First-principles data

Formula; Space group; Case; Theory; Remark; Result
alpha-Ga₂O₃; R-3c; bismuth at the gallium position (Bi_Ga); hybrid DFT (HSE06); a further charge may be stable; "highest stable charge q 2 e; lowest thermodynamically stable charge state 0.00 e"
ScAl7N8; Cm; Sn on Al's site, an ordered alloy, on the 2a site with 4 N neighbours at a mean 1.91 Å; r2SCAN with HSE06 band edges; this method missed its lab check; highest stable charge q 1 e
2H-MoS2; P63/mmc; interstitial Li; DD-RSH-CAM; "a lower state may be missing; this method missed its lab check"; "highest stable charge q 1 e; lowest thermodynamically stable charge state 0.00 e"
β-Si₃N₄; -; interstitial oxygen (Oᵢ); DD-RSH-CAM; "a lower state may be missing; the carriers may be the host's own; a charge may not be stable; this method missed its lab check"; highest stable charge q 2 e
tellurobismuthite (Bi₂Te₃); -; interstitial copper (Cuᵢ); r2SCAN+rVV10 with HSE06 band edges; "a lower state may be missing; this method missed its lab check"; "highest stable charge q 1 e; lowest thermodynamically stable charge state 0.00 e"
anatase TiO₂; -; interstitial silicon (Siᵢ); hybrid DFT (HSE06); "a lower state may be missing; a further charge may be stable; this method missed its lab check"; "highest stable charge q 4 e; lowest thermodynamically stable charge state 0.00 e"
polar orthorhombic ZrO₂; -; interstitial fluorine (Fᵢ); DD-RSH-CAM; "a lower state may be missing; the guest may have taken a host atom's site; a further charge may be stable; this method missed its lab check"; highest stable charge q 1 e
HfZrO₄; Cmmm; interstitial tungsten (Wᵢ); hybrid DFT (HSE06); "a lower state may be missing; this method missed its lab check"; highest stable charge q 6 e
tetragonal BaTiO₃; -; copper at the barium position (Cu_Ba); hybrid DFT (HSE06); "the perfect host is probably unstable at 0 K; this method missed its lab check"; "highest stable charge q 1 e; lowest thermodynamically stable charge state -1 e"
3C-SiC; F-43m; Sn on C's site; hybrid DFT (HSE06); a charge may not be stable; highest stable charge q 3 e
C; Fd-3m; Se on C's site; r2SCAN with HSE06 band edges; -; "highest stable charge q 2 e; lowest thermodynamically stable charge state -1 e"
sinoite (Si₂ON₂); -; lead at the silicon position (Pb_Si); DD-RSH-CAM; a further charge may be stable; highest stable charge q 4 e
α-AlF3; R-3c; H on F's site; hybrid DFT (HSE06); -; "highest stable charge q 2 e; lowest thermodynamically stable charge state 0.00 e"
hexagonal La₂O₃; -; interstitial palladium (Pdᵢ); r2SCAN with HSE06 band edges; "a further charge may be stable; a lower state may be missing"; "highest stable charge q 4 e; lowest thermodynamically stable charge state 0.00 e"
ferroelectric LiNbO₃; -; tin at the niobium position (Sn_Nb); r2SCAN with HSE06 band edges; "a further charge may be stable; this method missed its lab check"; "highest stable charge q 3 e; lowest thermodynamically stable charge state -1 e"
monoclinic As₂Se₃; -; interstitial oxygen (Oᵢ); hybrid DFT (HSE06); "a further charge may be stable; a lower state may be missing; this method missed its lab check"; "highest stable charge q 0.00 e; lowest thermodynamically stable charge state -2 e"
HfO₂; Pca2₁; barium at the hafnium position (Ba_Hf); r2SCAN with HSE06 band edges; a further charge may be stable; "highest stable charge q 0.00 e; lowest thermodynamically stable charge state -2 e"
tetragonal perovskite PbTiO₃; -; sulfur at the oxygen position (S_O), substitutional site 1b, coordination number 1 with Ti ligands, mean bond length at the site 1.76 Å; hybrid DFT (HSE06); a further charge may be stable; "highest stable charge q 6 e; lowest thermodynamically stable charge state 0.00 e"
InAl₇N₈; Cm; interstitial phosphorus (Pᵢ), alloy with an ordered atomic arrangement; DD-RSH-CAM; "a lower state may be missing; the guest may have taken a host atom's site; this method missed its lab check"; highest stable charge q 5 e
In₃AlAs₄; P-43m; phosphorus at the indium position (P_In), alloy with an ordered atomic arrangement; DD-RSH-CAM; -; "highest stable charge q 2 e; lowest thermodynamically stable charge state 0.00 e"
2H-MoSe₂; P6₃/mmc; indium at the molybdenum position (In_Mo); r2SCAN+rVV10 with HSE06 band edges; "a charge may not be stable; this method missed its lab check"; "highest stable charge q 1 e; lowest thermodynamically stable charge state -2 e"
InSb; -; oxygen at the antimony position (O_Sb); hybrid DFT (HSE06); "a further charge may be stable; this method missed its lab check"; "highest stable charge q 1 e; lowest thermodynamically stable charge state 0.00 e"
2H-WSe₂; P6₃/mmc; nickel at the tungsten position (Ni_W); DD-RSH-CAM; "a charge may not be stable; this method missed its lab check"; highest stable charge q 1 e
Ta3N5; Cmcm; interstitial C; DD-RSH-CAM; "a lower state may be missing; this method missed its lab check"; "highest stable charge q 4 e; lowest thermodynamically stable charge state -2 e"